First-principles data

Formula	Space group	Case	Theory	Remark	Result
Pd₂Te₂SeS	No. 156	-	PBE+D3(BJ)	-	electronic density of states near the Fermi level (within about 0.4 eV) 0.466 states/eV per atom
In5N2P3	R3m	-	MACE-MPA-0 (machine-learned potential)	-	GH 30.30 GPa; VRH Young's modulus 80.40 GPa; elastic constant C11 121.8 GPa; elastic constant C12 51.43 GPa; elastic constant C13 50.52 GPa; elastic constant C33 150.6 GPa
cotunnite (PbCl2)	Pnma	(010) surface, 9.0 Å film	HSE06@PBE	-	E_vac − E_VBM 7.82 eV
WMoSSe₃	No. 156	Bi_{S} defect, substitution level 1/4	PBEsol	doubtful: it includes the strain energy of another functional's geometry	substitutional energy 2.42 eV